Computed values

1T-TaS2 (P-3m1), sheet, 2 layers / optB88-vdW / D(E) averaged from about 0.2 eV below to about 0.2 eV above EF 0.518 states/eV per atom
WGe2 (I4/mmm), (001) surface, 16.4 Å film / r2SCAN+rVV10 / D(E) averaged from about 0.2 eV below to about 0.2 eV above EF 0.498 states/eV per atom
Nb3Sn(1 1 1) (Pm-3m, no. 221), 7.2 Å thick layer / GGA-PBE (remark: doubtful: the k-mesh, or the interpolation on it, may be too coarse) / D(E) averaged from about 0.2 eV below to about 0.2 eV above EF 1.377 states/eV per atom
PdMg3(1 1 1) (Pm-3m, no. 221), 4.8 Å thick layer / GGA-PBE (remark: doubtful) / D(E) averaged from about 0.2 eV below to about 0.2 eV above EF 0.558 states/eV per atom
MoB4(1 1 0) (Immm, no. 71), 7.6 Å thick layer / GGA-PBEsol / D(E) averaged from about 0.2 eV below to about 0.2 eV above EF 0.262 states/eV per atom
TiTaRu2 (Fm-3m) / r2SCAN+rVV10 (remark: doubtful) / D(E) averaged from about 0.2 eV below to about 0.2 eV above EF 0.781 states/eV per atom
Fe2CoNi(1 0 0) (Pmma, no. 51), 5.3 Å thick layer / GGA-PBEsol / D(E) averaged from about 0.2 eV below to about 0.2 eV above EF 1.182 states/eV per atom / spin polarisation of the electronic states near the Fermi level -65.18 % / maximum spin magnetic moment on a single atom 2.892 Bohr magnetons
TiN(0 0 1), 4.2 Å thick layer / RPBE / D(E) averaged from about 0.2 eV below to about 0.2 eV above EF 0.495 states/eV per atom
NbNi3 (Pmmn) / GGA-PBEsol / D(E) averaged from about 0.2 eV below to about 0.2 eV above EF 0.644 states/eV per atom
NiPt(11-20) (P-6m2, no. 187), 5.4 Å thick layer / GGA-PBEsol / D(E) averaged from about 0.2 eV below to about 0.2 eV above EF 1.845 states/eV per atom / spin polarisation of the electronic states near the Fermi level -61.93 % / maximum spin magnetic moment on a single atom 0.855 Bohr magnetons
BaFe2S4 (I4/m), (100) surface, 10.9 Å film / LDA (remark: doubtful) / D(E) averaged from about 0.2 eV below to about 0.2 eV above EF 0.839 states/eV per atom
Pb2CGe (R3m, no. 160) / LDA / D(E) averaged from about 0.2 eV below to about 0.2 eV above EF 0.386 states/eV per atom / Fermi velocity averaged over the Fermi surface 9.026 10⁵ m/s
ordered Ge0.25Si0.75 (C2, no. 5) / GGA-PBEsol (remark: doubtful) / D(E) averaged from about 0.2 eV below to about 0.2 eV above EF 0.116 states/eV per atom
CoFe (P2/c) / GGA-PBE / D(E) averaged from about 0.2 eV below to about 0.2 eV above EF 0.896 states/eV per atom / spin polarisation of the electronic states near the Fermi level -64.16 % / maximum spin magnetic moment on a single atom 2.631 Bohr magnetons; vs observed: CoFe (Pm-3m): ordered moment 2.8 μB (for Fe, ordered alloy, approximate, neutron diffraction and magnetization)
ordered Sn0.5Ge0.5Sb(1 1 0) (I-42d, no. 122), 8.6 Å thick layer / LDA / D(E) averaged from about 0.2 eV below to about 0.2 eV above EF 0.432 states/eV per atom
WGeSi, thin film exposing the (001) face, ~12 Å thick ({110} of the parent tetragonal lattice), outermost Ge replaced by Pt / r²SCAN / D(E) averaged from about 0.2 eV below to about 0.2 eV above EF 0.532 states/eV per atom